Simulation summary

Ag2GaAlSe4 [I-4] was studied in HSE06+D3, where its volume equals 23.8 Å³/atom.
Tl$_{7}$AgTi$_{8}$W$_{8}$O$_{40}$F$_{8}$ [Cm, monoclinic] was studied in r2SCANh, where its energy of formation equals -2.54 eV/atom.